First-principles data

When RbMg4Bi3 (P4/mmm) is calculated with r2SCAN meta-GGA (remark: doubtful: two programs disagree under PBEsol), the conduction-band effective mass is 0.37 mₑ.
We ran r2SCAN+D3(BJ)-ATM on RbCdInBr6 (P312) and found that its conduction-band effective mass is 0.58 mₑ.